Computed values

An O atom (neighbours Ga at 1.93 Å (which has 4 O), In at 2.10 Å (6 O), In at 2.17 Å (6 O), In at 2.34 Å (7 O)) in amorphous In-Ga-O with In:Ga = 2:1 (undefected host, quenched structure no. 4) was studied in HSE06 ΔSCF on r2SCAN geometries (remark: not checked against measurements; a learned potential made the glass), where its ΔEB(O 1s) with respect to the pristine-film O average equals 0.10 eV. The reaction B-O-H* + SiCl4 → B-O-SiCl3* + HCl (next cycle's ligand exchange; following O-H* + BCl3 → O-BCl2* + HCl and then O-BCl2* + H2O → O-BCl(OH)* + HCl and then O-BCl(OH)* + H2O → O-B(OH)2* + HCl; the grafted B is bonded to one O of the surface) on α-cristobalite SiO2(101) with 4.9 single silanols per nm² (1.63 nm² cell) was studied in r2SCAN+rVV10, where its ΔZPE‡ relative to the adsorbed pre-reaction complex equals -0.05 eV, its ΔZPE (separated reactants → transition state) equals -0.04 eV, its zero-point vibrational energy (ZPVE) correction to the adsorption energy prior to reaction equals 0.01 eV and its ZPE correction to the reaction energy from separated reactants to separated products equals -0.13 eV. A surface O atom (bonded to H and 2 La; accepting an H bond from N; 0.1 Å above the adsorbate-free surface's top heavy atom) beside intact adsorbed aniline on hydroxylated hexagonal La2O3(0001), with 10.0 OH per nm² (coverage 0.83 per nm²) was studied in HSE06 ΔSCF on r2SCAN+rVV10 geometries (remark: its lab check passed, but had no case like this; one of several forms of this termination; the surface is metastable, as it has a lower form; a bond of the surface opens; a little less sure, as it converged slowly), where its EB(O 1s) (adsorbate-free surface E_vac = 0, calibrated to one experimental line) equals 534.51 eV. The reaction O-H* + (O)2BCl* → (O)3B* + HCl (later ligand exchange; following O-H* + BCl3 → O-BCl2* + HCl and then O-H* + O-BCl2* → (O)2BCl* + HCl; the grafted B is bonded to two O and one OH of the surface) on OH-terminated α-Al2O3(0001) with a bridging-OH coverage of 15.3 per nm² (1.37 nm² surface cell) was studied in r2SCAN+rVV10, where its E_ZPE(TS) − E_ZPE(initial state) equals -0.05 eV and its difference in zero-point energy between the separated products and the reactant state (products minus reactant) equals -0.14 eV. Within r2SCAN with HSE06 band edges, chromium in an interstitial position in Si2CN4 (silicon carbodiimide nitride) (space group Aea2) (remark: a lower state may be missing; such peaks were too low in GaN) is found to have a free-to-bound emission peak (radiative hole capture, initial q = 0) of 1.44 eV. the reaction AlBr2I* → AlBrI* + Br* on Al-terminated D023-ZrAl3(110) was studied in harmonic transition-state theory on optB88-vdW//rev-vdW-DF2 (remark: the same calculation in rev-vdW-DF2 missed its lab check on barriers), where its decadic logarithm of the forward rate coefficient in s⁻¹ at 200 °C equals 12.2, its decadic logarithm of the forward rate coefficient in s⁻¹ at 300 °C equals 12.3, its decadic logarithm of the forward rate coefficient in s⁻¹ at 400 °C equals 12.3, its log10 of the reverse rate coefficient in s⁻¹ per surface site at 300 °C, for unit coverages of the reacting species equals 11.0 and its log10 of the reactive uptake coefficient per gas-surface collision at T = 300 °C equals 0.0. Within harmonic transition-state theory on optB88-vdW//rev-vdW-DF2, the reaction Rh(MeCp)(chd)* + O* → Rh(cyclo[C(CH2)CHCHCHCH])(chd)* + OH* on Rh(111) (chd: 1,3-cyclohexadiene) (remark: the same calculation in rev-vdW-DF2 missed its lab check on barriers; an adsorbate's ring lies on the surface, and has nearly left its metal) is found to have a log10 of the reverse rate coefficient in s⁻¹ per surface site at 300 °C, for unit coverages of the reacting species of -12.1. Hf(NMe2)4 adsorbed on bare rutile GeO2(110) (not dissociated, surface concentration 0.93E14 cm-2) was studied in rev-vdW-DF2//r2SCAN+rVV10 (remark: not checked against measurements; depends on the slab's thickness; at best metastable, as a reacted form is lower in r2SCAN+rVV10), where its adsorbate binding energy Eb (more negative = stronger binding) equals -2.05 eV. Within optB88-vdW//rev-vdW-DF2, the reaction SiH3SiH2SiH2* → SiH2SiH2* + SiH3* on Si/Ti-terminated Ti5Si3(0001) (remark: not checked against measurements; the program warned about an electronic state; an adsorbate has partly split) is found to have a reaction energy E_rxn, non-interacting separate adsorbates of -1.25 eV. Within r2SCAN+rVV10, the band of the bend of SiH bonded to three Si (8 modes per cell) beside the reacting site before the step GaCl3(g) → GaCl2* + Cl* (at two bonded surface atoms (bare Si and bare Si)) on otherwise H-covered Si(110) (1.3 nm² cell) (remark: not checked against measurements) is found to have an integrated IR absorption intensity per cell, polarised along the surface normal of 4.6 km/mol. The removal of one surface atom as AlF3(g) on AlN(0001), with three F for every four top Al atoms, after adsorbing 2.0 HF per nm² (1.00 nm² cell) was studied in rev-vdW-DF2//r2SCAN+rVV10 (remark: not checked against measurements; a rebuilt layer, which a real surface needn't reach; an upper bound; the polar slab has an unscreened field), where its energy required for removal at the least strongly held site found, any ligands being taken from the surface equals 4.75 eV. Within r²SCAN, C on As's site next to a vacancy of B in cubic BAs (space group F-43m) (charge -1, C3v symmetry, local vibrational mode: the 5th highest of 5, 2-fold degenerate, in a phonon gap) (remark: its lab check passed, but had no case like this; the ground state's spin is unsure; another spin is lower in r2SCAN) is found to have a change in harmonic wavenumber when the defect's carbon-12 atom is replaced by carbon-13 of -5.2 cm⁻¹. Within HSE06, Ga on Zr's site next to Si on Zr's site in monoclinic ZrO2 (space group P21/c) (charge 0, spin 1/2, about C1 symmetry, nucleus: Zr with 7 O at 2.04 to 2.36 Å, 2.16 Å from the atom with the most spin) (remark: a lower, rearranged state exists; the isotropic part lacks core polarization) is found to have a ⁹¹Zr anisotropic hyperfine coupling constant b (A∥ = a + 2b) of -0.47 MHz. the short-circuited W(110)/Pca2_1-Hf0.5Zr0.5O2(001)/W(110) heterostructure (8-cation-plane ordered-alloy film, bcc W electrodes strained to the film's in-plane lattice, abrupt monodomain model, P referenced to cubic fluorite, P pointing up (bottom to top), one O interstitial between cation planes 6 and 7 counted from the bottom, 1 per 79 Å², charge-neutral supercell, layers numbered from the interface P points away from) was studied in r2SCAN+rVV10 (remark: not checked against measurements; the added atom left the layer that it was put in), where its defect-induced band-edge shift in cation plane 1 (referenced to EF) equals 0.06 eV, its defect-induced band-edge shift in cation plane 2 (referenced to EF) equals 0.15 eV, its defect-induced band-edge shift in cation plane 3 (referenced to EF) equals 0.23 eV, its defect-induced band-edge shift in cation plane 4 (referenced to EF) equals 0.30 eV, its defect-induced band-edge shift in cation plane 5 (referenced to EF) equals 0.33 eV and its defect-induced band-edge shift in cation plane 6 (referenced to EF) equals 0.32 eV. Within HSE06 ΔSCF on r2SCAN+rVV10 geometries, a surface N atom (bonded to 3 Si, and to Ti of the adsorbate; 0.1 Å below the adsorbate-free surface's top heavy atom) beside intact adsorbed Ti(NMe2)4 on pristine β-Si3N4(0001) (coverage 0.67 × 10¹⁴ cm⁻²) (remark: its lab check passed, but had no case like this; the surface is metastable, as it has a lower form; at best metastable, as a reacted form is lower) is found to have an EB(N 1s) (adsorbate-free surface E_vac = 0, calibrated to one experimental line) of 403.36 eV and a nitrogen 1s core-electron binding energy shift (ΔCEBE) from the same level in the substrate of 0.70 eV. Within HSE06, the complex formed by indium on the gallium site and lithium on the gallium site in monoclinic gallium sesquioxide (charge -1, spin 1/2, on the Ga site with 4 O at a mean 1.84 Å and the Ga site with 6 O at a mean 2.00 Å, about C1 symmetry, nucleus: O with 1 Ga at 1.98 Å, 1 Li at 2.00 Å and 1 In at 2.17 Å, with the most spin) is found to have a p contribution to the site's PAW-sphere spin magnetisation of 0.708 electrons.